Computed values

Q: What does GGA-PBE give for the tetragonal germanium(IV) oxide(001) surface (7.3 Å film)?
A: The ionization energy is 7.07 eV.

Q: What does r²SCAN give for As2 Ga1 In1 [P3m1]?
A: The cell parameter a is 4.150 Å, the c is 13.73 Å, the crystallographic density D_x is 5.421 g/cm³, the average nearest-neighbor distance ⟨d_NN⟩ is 2.519 Å and the min. internuclear distance is 2.457 Å.

Q: What does HSE03 give for a 2D sheet of CdCl2-type cobaltous chloride (1 layer)?
A: The net magnetization is 1.00 μ_B/atom.

Task: estimate the LDA result for a sheet of ZrTe2 [P-3m1] (2 layers).
Answer: density of states within about 0.2 eV of the Fermi energy 0.318 states/eV per atom